DFT results

1. monoclinic Zn3TeO6 in C2/c, No. 15: r²SCAN elastic constant (C11) 212 GPa, elastic constant (C12) 95.8 GPa, elastic constant (C13) 92.6 GPa, elastic constant (C22) 255 GPa, elastic constant (C23) 108 GPa, elastic constant (C33) 188 GPa
2. monoclinic LaZnFeSnO6 in Pc, No. 7: r²SCAN+U elastic constant (C46) -6.6 GPa
3. monoclinic intermetallic Ca3Cu2Sn4 in C2/m, No. 12: r²SCAN elastic constant (C44) 30.7 GPa, elastic constant (C55) 15.5 GPa, elastic constant (C66) 43.0 GPa, elastic constant (C15) 2.7 GPa, elastic constant (C25) 12.1 GPa, elastic constant (C35) -2.4 GPa
4. monoclinic La6PtP2S3 in C2/m, No. 12: r²SCAN+rVV10 elastic constant (C46) -7.2 GPa
5. thenardite-type Cd2SiO4: r²SCAN elastic constant (C11) 196 GPa, elastic constant (C12) 70.1 GPa, elastic constant (C13) 136 GPa, elastic constant (C22) 167 GPa, elastic constant (C23) 83.3 GPa, elastic constant (C33) 288 GPa
6. orthorhombic FeOF in Pmn21, No. 31: r²SCAN+U elastic constant (C11) 303 GPa, elastic constant (C12) 116 GPa, elastic constant (C13) 125 GPa, elastic constant (C22) 181 GPa, elastic constant (C23) 125 GPa, elastic constant (C33) 190 GPa
7. rhombohedral intermetallic Ba4MgIn2 in R-3m, No. 166: r²SCAN elastic constant (C11) 32.9 GPa, elastic constant (C12) 14.9 GPa, elastic constant (C13) 7.2 GPa, elastic constant (C33) 34.4 GPa, elastic constant (C44) 9.8 GPa, elastic constant (C14) -3.1 GPa
8. monoclinic Cs2K2B10O17 in C2/c, No. 15: r²SCAN elastic constant (C11) 48.3 GPa, elastic constant (C12) 3.5 GPa, elastic constant (C13) 30.0 GPa, elastic constant (C22) 110 GPa, elastic constant (C23) 21.7 GPa, elastic constant (C33) 101 GPa